| Formula | Symmetry | System | Theory | Remark | Result |
|---|---|---|---|---|---|
| clean C54-TiSi<sub>2</sub>(001) | - | C atom (in C6MoO5; bonded to Mo, and to 2 Si and 2 Ti of the surface) of reacted Mo(CO)6 (split into C6MoO5 (on Si and Ti) and O (on Si and Ti)), coverage 0.64 per nm² | RPBE ΔSCF on r2SCAN+rVV10 geometries | not checked against measurements; the thin slab distorts; the surface is metastable, as it has a lower form; other products may be lower | C 1s core-level shift (work function of the adsorbate-free surface added) with respect to C bound to O and Mo in gaseous molybdenum hexacarbonyl -6.51 eV |
| hexagonal GaN | - | Mg<sub>Ga</sub>–Mg<sub>Ga</sub> center, charge -1, spin 1/2, about Cs symmetry, nucleus: Ga with 4 N at 1.93 to 1.96 Å, 4.96 Å from the atom with the most spin, mean of 2 alike | HSE06 hybrid DFT | the isotropic part lacks core polarization | gallium-69 contact hyperfine constant -7.21 MHz; ⁶⁹Ga anisotropic hyperfine parameter b (A∥ = a + 2b) 1.44 MHz |
| InGaZnO<sub>4</sub> (amorphous, low density, 4.75 g/cm³) | - | O atom (neighbours In at 2.05 Å (which has 4 O), In at 2.08 Å (5 O), In at 2.12 Å (6 O)), defect-free, quenched sample 8, 1 eV broadening, energy scale calibrated to ZnO's measured peak | r2SCAN with a full core hole | not checked against measurements; a learned potential made the glass | peak absorption cross section at the oxygen K edge (1st peak out of 4) 0.79 Mb; σ<sub>abs</sub> at O K-edge peak 2 of 4 0.87 Mb; O K-edge NEXAFS cross section at the 3rd of 4 maxima 0.47 Mb; oxygen K-edge X-ray absorption cross section at peak 4 of 4 0.47 Mb |
| one-SH-one-H-per-dimer Ge(100)-(2×1) with all SH on the same side of the row | - | etch step (*Ge)2(*GeH)Ge(SH) + HF(g) + H2O(g) → (*Ge)(*GeH)GeF(SH) + *GeH + H2O(g) (HF breaking the Ge-Ge back bond, with H2O as the proton's relay), at a site where one Ge atom starts bonded to S at 2.26, Ge at 2.45, Ge at 2.46, Ge at 2.50 Å, 1.28 nm² cell | RPBE//r2SCAN+rVV10 | not checked against measurements; a better way to the gas may need less | reaction energy of the product desorption step -0.01 eV |
| gaseous As(tBu) | - | name: (tert-butyl)arsenic | G0W0@ωB97X-D3(BJ)//ωB97X-D3(BJ) | not checked against measurements | ionisation energy of occupied level 1, counted from the highest, degenerate levels grouped 8.6 eV; ionisation energy of occupied level 2, counted from the highest, degenerate levels grouped 9.5 eV; ionisation energy of occupied level 3, counted from the highest, degenerate levels grouped 10.0 eV; ionisation energy of occupied level 4, counted from the highest, degenerate levels grouped 12.1 eV; ionisation energy of occupied level 5, counted from the highest, degenerate levels grouped 13.3 eV; ionisation energy of occupied level 6, counted from the highest, degenerate levels grouped 13.9 eV |
| AlAs (F-43m) with Si on 3.12% of the As sites (6.8×10²⁰ cm⁻³) | - | periodic array of neutral dopants, at the undoped r2SCAN lattice, no spin-orbit coupling | TASK on r2SCAN geometries | not checked against measurements; the mass is rough, as the band is strongly mixed | band velocity at the Fermi surface normalized to the undoped band's (corrected for the dopant array's band folding) 0.99 |
| YAG (Al<sub>5</sub>Y<sub>3</sub>O<sub>12</sub>) | - | Pd<sub>Al</sub> defect, on the 16a site with 6 O neighbours at a mean 1.92 Å | HSE06 hybrid DFT | - | r<sub>min</sub>(Pd–O), charge state q = -2 2.22 Å; Pd displacement from the ideal lattice site, charge state -2 0.01 Å; r<sub>min</sub>(Pd–O), charge state q = -3 2.05 Å; Pd displacement from the ideal lattice site, charge state -3 1.05 Å |
| HfSiO4 | I41/amd | N on O's site next to P on Si's site, charge +1, spin 1/2, about Cs symmetry, nucleus: O with 1 Si at 1.63 Å and 2 Hf at 2.11 to 2.31 Å, 2.8 Å from the atom with the most spin, mean of 2 alike | r2SCAN on HSE06 geometries | - | atomic spin population (Voronoi partitioning) 0.027 electrons |